First-principles data

Calculations on an ultrathin sheet of ordered W₀.₅Mo₀.₅S₁.₂₅Se₀.₇₅ with HSE (remark: doubtful) yield an electron affinity (EA) of 3.73 eV.

Calculations on an ultrathin sheet of zirconium(IV) selenide with GGA-PBE yield an electron affinity (EA) of 5.13 eV.

Calculations on an ultrathin sheet of ordered InSe₀.₅S₀.₅ (+3% biaxial strain in its plane) with HSE06@PBE (remark: doubtful) yield an electron affinity (EA) of 4.51 eV.

With DFT-LDA, we obtain for a sheet of HfZrSe4 (+3% uniaxial strain along a shortest lattice vector) an electron affinity (EA) of 5.36 eV.

Calculations on an ultrathin sheet of TiHf₂S₄Se₂ with PW91 yield an electron affinity (EA) of 5.44 eV.

Calculations on a sheet of WMoS4 (+0.75% biaxial strain in its plane) with PBEsol+SOC yield an electron affinity (EA) of 4.13 eV.

Calculations on an ultrathin sheet of ordered InGa₀.₅Al₀.₅Se₃ (+6% biaxial strain in its plane) with revPBE+D3(BJ) yield an electron affinity (EA) of 4.67 eV.

With GGA-PBE, we obtain for an ultrathin sheet of magnesium monoxide an electron affinity (EA) of 1.41 eV.